Computed values

PBEsol gives CoAl$_{5}$(001) surface in #10 (19.4 Å film) a work function of 4.13 eV.

PBE predicts that D022 NbAl$_{3}$(100) surface (3.8 Å film) has a work function of 4.30 eV.

r2SCAN gives 1H-CaAlSi(11$\bar{2}$0) surface in #187 (4.2 Å film) a work function of 3.85 eV.

PBE predicts that C11b Ti$_{2}$Pd(110) surface (11.0 Å film) has a work function of 4.06 eV.

PBEsol predicts that the (110) surface of B2 TiZn in Pm-3m (8.8 Å film) has a work function of 4.63 eV.

PBE gives the (10-10) surface of HfZrC2 in R-3m (4.7 Å film) a work function of 3.86 eV.

r2SCAN predicts that the (11-20) surface of Hf2ZrCN in R3m (4.9 Å film) has a work function of 3.44 eV.

RPBE+U gives a (010) film of TiSnO4 (about 10 Å thick ({110} on the underlying tetragonal axes), with Se for the outermost O) a work function of 5.35 eV.